Q: What does optB88-vdW//rev-vdW-DF2 give for the reaction SiClF3* → SiClF2* + F* on Si-terminated NbSi2(10-12) (remark: the same calculation in rev-vdW-DF2 missed its lab check)?
A: The intrinsic activation energy of the surface step, from the adsorbed reactant is 0.73 eV and the apparent activation energy relative to the gas-phase reactant is 0.37 eV.

Task: estimate the scalar-relativistic Hartree-Fock result for an isolated pair of neutral K and Cd atoms (lowest electronic state found, relative to the separate atoms) (remark: not checked against measurements).
Answer: interatomic potential energy U(r) at r = 1.2 Å 66.92 eV, interatomic potential energy U(r) at r = 1.3 Å 47.14 eV, interatomic potential energy U(r) at r = 1.4 Å 33.54 eV, interatomic potential energy U(r) at r = 1.5 Å 24.14 eV, interatomic potential energy U(r) at r = 1.6 Å 17.62 eV and interatomic potential energy U(r) at r = 1.8 Å 9.864 eV

Task: estimate the RPBE on rescaled r2SCAN geometries result for a free-standing 1.23 nm thick (111) film of cobalt disilicide in Fm-3m (atomic layers: 12, termination: Si on Co (both surfaces), as-cut outer layer spacing: 0.77 Å, adsorbate: N (ordered, top surface), coverage: 8.2 atoms/nm², temperature: 300 K, current direction: [1-21]) (remark: not checked against measurements).
Answer: Sharvin conductance per width GSh/W at a Fermi-level offset of -0.2 eV 10.7 G₀/nm, Sharvin conductance per width GSh/W at a Fermi-level offset of -0.1 eV 11.1 G₀/nm, Sharvin conductance per width GSh/W at a Fermi-level offset of +0.1 eV 10.1 G₀/nm and Sharvin conductance per width GSh/W at a Fermi-level offset of +0.2 eV 8.98 G₀/nm

Q: What does rev-vdW-DF2 give for Se-substitutional I in freestanding ML InSe (remark: depends on the cell's size; its spin or shape changed in this method; such values missed their lab check)?
A: The acceptor ionization energy (0/-1) is 1.77 eV, the Ec − ε(0/-1) is -0.31 eV and the charge-state transition energy E(0/-1) on the absolute vacuum scale is -4.39 eV.